r²SCAN gives monoclinic Pd$_5$Te$_2$ [C2/m, No. 12] a heat of formation of -0.27 eV/atom. r²SCAN gives rhombohedral ordered Ta$_{0.6}$Nb$_{0.4}$Ir$_3$ [R-3m, No. 166] a D$_{calc}$ of 20.25 g/cm³, an E$_{compound}$ − E$_{competing}$ phases of 4 meV/atom, an atomisation energy per atom of 7.90 eV/atom and a density of states at the Fermi energy of 0.29 per eV per atom. GGA-PBEsol gives hexagonal Cr$_2$MgC [P6$_3$/mmc, No. 194] (remark: the magnetic order is undecided) a maximum on-site magnetic moment of 0.26 μB, a saturation magnetisation μ_0M_s of 0.15 T, an unsigned degree of spin polarisation at E$_F$ of 5 % and an energetic preference for ferromagnetism over the lowest-lying alternative ordering of 0.0 meV per magnetic atom. the RPA on formation and cohesion (on r²SCAN's orbitals) gives monoclinic AgSbO$_3$ [C2/m, No. 12] a RPA energy of formation ΔE$_f$ of -1.15 eV/atom and a RPA cohesive energy of 3.72 eV/atom. r²SCAN predicts that tetragonal RhPt$_3$O$_5$ [P4$_2$/m, No. 84] (remark: the magnetic order is undecided) has a net spin moment of 0.00 μ_B/atom. r²SCAN+rVV10 predicts that monoclinic MgCuGe$_3$N$_5$ [P2$_1$/c, No. 14] has a heat of formation of -0.38 eV/atom. r²SCAN predicts that rhombohedral Be$_4$BC$_2$N [R-3m, No. 166] has a shear modulus of 84 GPa and a modulus of elasticity of 217 GPa. r²SCANh gives monoclinic TiPd$_2$O$_6$ [P2/m, No. 10] a net spin moment of 0.00 μ_B/atom. HSE predicts that β-KSiH3 [Pnma] has a theoretical band-gap energy of 2.84 eV. r²SCAN+rVV10 predicts that orthorhombic NiZn$_3$Te$_5$ [Pbam, No. 55] (remark: the magnetic order is undecided) has a maximum on-site magnetic moment of 0.55 μB, a saturation magnetisation μ_0M_s of 0.02 T, an unsigned degree of spin polarisation at E$_F$ of 34 % and an energetic preference for ferromagnetism over the lowest-lying alternative ordering of 0.0 meV per magnetic atom. GGA-PBEsol predicts that YMn2AlC [Cmcm] has a V/N of 13.9 Å3/atom. r²SCAN+U+rVV10 gives hexagonal MnPb$_3$O$_4$ [P6$_3$/m, No. 176] a maximum on-site magnetic moment of 3.99 μB, a saturation magnetisation μ_0M_s of 0.00 T and an energetic preference for ferromagnetism over the lowest-lying alternative ordering of -17.5 meV per magnetic atom. HSE predicts that GdSbO3 [Pnma] has a theoretical direct gap E$_g$^dir of 1.78 eV. r²SCAN predicts that orthorhombic RhLiNa$_2$H$_4$ [Cmcm, No. 63] has a first-stage gravimetric H$_2$ release capacity of 1.89 %. r²SCAN gives Li3Ti3SbTe4 [R3m] a bulk modulus B$_0$ of 43 GPa. r²SCAN+U+rVV10 predicts that monoclinic WMn$_2$O$_7$ [C2/c, No. 15] has a V/N of 10.2 Å3/atom.